ordered Sn₀.₁₂₅Ge₀.₈₇₅ [P4̄m2] by DFT-HSE06 -> lowest optical phonon frequency at Γ (imaginary shown as negative) 58.65 cm⁻¹
Ru₅Cu [P6̄2m], lattice fixed to that of Ru₅Pt by DFT-PBEsol -> electrical resistivity at 300 K 30.5 μΩ-cm
LaY₂LuO₆ [P3m1] by r²SCAN+D3(BJ) -> mean atomic volume 13.9 Å³/atom
rock-salt ZrC [Fm-3m], -1.5% biaxial strain in the (110) plane by DFT-r2SCAN -> lowest optical phonon frequency at Γ (imaginary shown as negative) 400.8 cm⁻¹
Zr₂SnSe₃Te₃ [P3m1] by rVV10 (remark: doubtful) -> density of states within about 0.2 eV of the Fermi energy 0.315 states/eV per atom
RuIn₃ [P4₂/mnm], uniaxial strain ε = +0.8% along [110] by rMS-RPBEl -> strain energy 0.381 meV/atom, uniaxial stress σ (positive in tension) 1.038 GPa
In₅GaAs₂P₂Sb₂ [C2] by DFT-HSE06 -> formation energy -0.28 eV/atom
Cs₃ClBr₂ [P3̄m1] by PBEsol+SOC -> c33 17.57 GPa, c44 10.01 GPa, polycrystalline Poisson's ratio ν (Hill average) 0.304, longitudinal wave velocity of the polycrystalline aggregate 2.395 km/s, polycrystalline shear wave velocity 1.270 km/s, Θ_D (elastic) 119.2 K
ilmenite-type ZnGeO₃ [R3̄], +3% isotropic strain within the (112̄0) plane by r²SCAN+D3(BJ) -> mean high-frequency relative permittivity 4.043, directionally averaged long-wavelength refractive index 2.011
NbNiAl₂ [Pmmn] by N12 -> formation energy -0.38 eV/atom
ZrGa₂Ge [P4/mmm] by DFT-HSE06 -> formation energy -0.39 eV/atom
TiTaMoAl [F4̄3m] by DFT (LDA) -> lowest optical phonon frequency at Γ (imaginary shown as negative) 158.9 cm⁻¹
Cd₃SSe₂ [Cmc2₁] by SOGGA11 -> mean atomic volume 30.4 Å³/atom
Ti₂MoS₅Se [P3m1] by rVV10 -> density of states within about 0.2 eV of the Fermi energy 0.324 states/eV per atom, isotropic shear modulus μ (Hill approximation) 29.96 GPa, modulus of elasticity (Hill average) 73.61 GPa, c11 140.0 GPa, c12 27.28 GPa, c13 17.05 GPa
Fe [Fm-3m] by DFT (LDA) (remark: doubtful) -> compression modulus 344 GPa; vs experimental value: Fe (Im-3m): bulk modulus = 168.3 GPa (isothermal)
ordered Zr₀.₅Ti₀.₅Fe₂ [F4̄3m] by DFT-r2SCAN (remark: doubtful) -> theoretical density 7.104 g/cc, average nearest-neighbor distance 2.603 Å, cell parameter a 6.972 Å, mean Zr-site bond distance (CN = 16) 2.923 Å
Ag2ZnPbS4 [I-4] by DFT-r2SCAN (remark: doubtful: the gap is so narrow that the bands may be crossed or inverted) -> theoretical electronic band gap 0.03 eV
SrZrSeO₆ [P312] by DFT-r2SCAN -> theoretical density 4.673 g/cc, average nearest-neighbor distance 1.923 Å, cell parameter a 5.253 Å, cell parameter along the c axis 5.261 Å, mean Se-site bond distance (CN = 6) 1.809 Å
Tl₆WO₁₂ [R3̄] by revPBE0 -> theoretical minimum direct band gap 2.123 eV
tetragonal HfO₂, +2.4% biaxial strain in (100), no Poisson relaxation by SCAN+rVV10 -> theoretical electronic band gap 5.20 eV; vs experimental value: HfO2 (phase not stated): band gap = 6.0 eV (gate dielectric)
Rb2CaMgF6 [Fm-3m] by HISS -> compression modulus 63 GPa
CoRu3Pd4Si4 [I-42m] by DFT-r2SCAN -> density of states within about 0.4 eV of the Fermi energy 0.676 states/eV per atom, spin polarization around the Fermi energy -23.22 %, highest spin moment of any atom 1.458 μB
Sr2MgTeO6 [C2/m] by DFT-r2SCAN -> mean atomic volume 12.4 Å³/atom
PbB2GeO6 [R-3] by DD-r²SCANH -> theoretical minimum direct band gap 7.256 eV